Computed values

r2SCAN meta-GGA predicts that a (001) film of YbTe (about 12 Å thick, with Pb for the outermost Yb) (remark: 4f levels left out) has a calculated band gap of 0.90 eV.
DFT (PBEsol) gives RuNiSi2 in P21, #4 a bulk modulus of 233 GPa.
RPBE predicts that a (0 0 1)-oriented alpha-cristobalite SiO2 surface (5.3 Å film) (remark: doubtful: it includes the strain energy of another functional's geometry) has a surface energy of 1.82 J/m². As measured, SiO2 (phase not stated) has a mean surface energy of 0.287 J/m² (surface free energy in vacuo).
PET-OMat-S (machine-learned potential) gives a (0001)-oriented 2H-Ag surface (9.6 Å film) a surface energy of 0.70 J/m². When Ag (Fm-3m) is measured, the mean surface energy is 1.1 J/m².